According to mBJ, Sn3SiS4Se4 (P2/m) has a calculated lowest direct bandgap of 1.711 eV.